DFT results

r2SCAN+rVV10 run on hexagonal S4Se2W3 (P-62m) finished: calculated Kane energy parameter of the lowest vertical band-to-band transition = 0.01 eV
r²SCAN run on trigonal PSbSe3 (P3), gap: HSE06, wavelength: 589, thickness: 50 finished: calculated Kane energy parameter of the lowest vertical band-to-band transition = 0.22 eV
r2SCAN+rVV10 run on KCaTaS4 (Pnma) finished: calculated Kane energy parameter of the lowest vertical band-to-band transition = 0.47 eV
r²SCAN run on cubic barium hafnium tin oxide Ba2HfSnO6 (Fm-3m) finished: calculated Kane energy parameter of the lowest vertical band-to-band transition = 0.00 eV
r²SCAN run on orthorhombic AsGePZn (I212121) finished: calculated Kane energy parameter of the lowest vertical band-to-band transition = 4.82 eV, calculated absorption onset relative to the band gap = 0.14 eV
r²SCAN run on tetragonal strontium tungsten nitride Sr3WN4 (P-421c) finished: calculated Kane energy parameter of the lowest vertical band-to-band transition = 0.26 eV
r2SCAN+rVV10 run on trigonal cesium gold telluride CsAu3Te2 (P-3m1) finished: calculated Kane energy parameter of the lowest vertical band-to-band transition = 1.10 eV
r²SCAN run on cubic pyrochlore cadmium niobate finished: calculated Kane energy parameter of the lowest vertical band-to-band transition = 0.00 eV
r2SCAN+rVV10 run on tetragonal As4InLiSi2 (I-4), gap: HSE06, wavelength: 589, thickness: 500 finished: calculated Kane energy parameter of the lowest vertical band-to-band transition = 2.06 eV
r²SCAN run on Cs3Sn2Br9 (P3m1), gap: HSE06, wavelength: 589, thickness: 50 finished: calculated Kane energy parameter of the lowest vertical band-to-band transition = 1.08 eV
r2SCAN+rVV10 run on tetragonal HgSe3Si (I-42d) finished: calculated Kane energy parameter of the lowest vertical band-to-band transition = 5.50 eV, calculated absorption onset relative to the band gap = 0.15 eV
r2SCAN+rVV10 run on rhombohedral AlGeSe (R-3m) finished: calculated Kane energy parameter of the lowest vertical band-to-band transition = 1.59 eV, calculated absorption onset relative to the band gap = 0.61 eV
r²SCAN run on monoclinic AuC4N4Tl (C2/m), gap: HSE06, wavelength: 589, thickness: 500 finished: calculated Kane energy parameter of the lowest vertical band-to-band transition = 0.90 eV
r²SCAN run on trigonal InSiTe3 (P-31m) finished: calculated Kane energy parameter of the lowest vertical band-to-band transition = 0.09 eV
r2SCAN+rVV10 run on monoclinic Sn2P2Se6 (tin hexaselenohypodiphosphate) (P21/c) finished: calculated Kane energy parameter of the lowest vertical band-to-band transition = 0.27 eV
r²SCAN run on tetragonal GeHgS4Zn (I-4) finished: calculated Kane energy parameter of the lowest vertical band-to-band transition = 5.90 eV